1. CuO4W (P-1): r2SCAN meta-GGA hole eff. mass (3° from c) 3.7 m0, hole effective mass at 20° from [1−10] 12 m0, hole effective mass at 13° from [110] 19 m0
2. Sc3Fe2Ge7 (Cmmm): r2SCAN meta-GGA ⟨V_Bader⟩(Sc) 11.8 Å³, ⟨V_Bader⟩(Fe) 13.8 Å³, ⟨V_Bader⟩(Ge) 20.2 Å³
3. DyGa (Cmcm): r2SCAN meta-GGA R at λ = 450 nm 37 %, R at λ = 550 nm 44 %, R at λ = 633 nm 46 %, R at λ = 650 nm 47 %
4. Cl8KMn2Rb3 (P-3m1): HSE06 hybrid DFT calculated band gap Eg 5.23 eV